Calculated properties

(101)-oriented Ni3Zn4HgMg24O32 surface (I4/mmm, no. 139) / r²SCAN+U (remark: may be polar) / surface energy γ 1.50 J m⁻²
(110)-oriented BaGe2P2 surface (P42mc, no. 105) / r²SCAN+rVV10 (remark: may be polar) / surface energy γ 0.90 J m⁻²
VW7Se16 (P-6m2), (0001) surface / r²SCAN+rVV10 / surface energy γ 0.20 J m⁻²
(0001)-oriented MnLi2Br6 surface (R-3, no. 148) / r²SCAN+rVV10 / surface energy γ 0.11 J m⁻²
(311)-oriented L12 Zn3Nb surface (Pm-3m, no. 221) / r²SCAN+rVV10 / surface energy γ 2.41 J m⁻²
(3-1-21)-oriented Zn6Ag6Mg surface (R-3, no. 148) / DFT (r2SCAN) / surface energy γ 0.97 J m⁻²
Ba2AuBi (Fm-3m), (110) surface / DFT (r2SCAN) / surface energy γ 0.48 J m⁻²
BaSc2Te4 (Pnma), (001) surface / r²SCAN+rVV10 / surface energy γ 0.68 J m⁻²
Na4WO5 (P-1), (110) surface / DFT (r2SCAN) / surface energy γ 0.48 J m⁻²
(105)-oriented Ni3Co2 surface (I4/mmm, no. 139) / DFT (r2SCAN) / surface energy γ 2.26 J m⁻²
(100)-oriented RaGe7N10 surface (Pc, no. 7) / DFT (r2SCAN) / surface energy γ 1.34 J m⁻²
(001)-oriented GaMn7N surface (P4mm, no. 99) / DFT (r2SCAN) / surface energy γ 1.26 J m⁻²